First-principles data

## CuInSn2O6 (copper indium tin oxide) (R3, rhombohedral), +2% strain along the [11-20] axis, no transverse cell relaxation
DFT-r2SCAN results
E(ε) − E(0): 3.938 meV per atom
σ (uniaxial, tension positive): 5.470 GPa

## Pb5SnZnSe7 (lead tin zinc selenide) (R3m, rhombohedral), uniaxial [0001] strain of +1%
PET-OMAD-S (machine-learned potential) results
E(ε) − E(0): 0.320 meV per atom
σ (uniaxial, tension positive): 0.402 GPa

## Bi2AgS3Cl (P21/m, monoclinic), -1% (001) biaxial strain
PET-OMAD-S (machine-learned potential) results
E(ε) − E(0): 0.919 meV per atom
mean in-plane stress (negative in compression): -0.662 GPa

## V-Ni compound VNi7 (Fm-3m, cubic), under biaxial strain of +3% in the (001) plane, other dimensions fixed
DFT (LDA) results
remark: doubtful
E(ε) − E(0): 29.50 meV per atom
mean in-plane stress (negative in compression): 14.22 GPa

## Co-Al compound Co5Al (P-62m, hexagonal), +1% (0001) biaxial strain
EAM (force field) results
E(ε) − E(0): 2.419 meV per atom
mean in-plane stress (negative in compression): 3.473 GPa

## Ba2CuAgSb2 (barium copper silver antimonide) (P-6m2, hexagonal), uniaxial [11-20] strain of +1%
DFT-PBEsol results
E(ε) − E(0): 0.608 meV per atom
σ (uniaxial, tension positive): 0.788 GPa

## Hf-Rh-Ru compound Hf5RhRu4 (P4/mmm, tetragonal), -1% (001) biaxial strain
PET-OMat-S (machine-learned potential) results
E(ε) − E(0): 3.777 meV per atom
mean in-plane stress (negative in compression): -3.498 GPa

## Ag-Al compound Ag7Al3 (C2/m, monoclinic), under +1.5% shear between [001] and [010]
DFT-r2SCAN results
E(ε) − E(0): 0.719 meV per atom
shear stress component: 0.915 GPa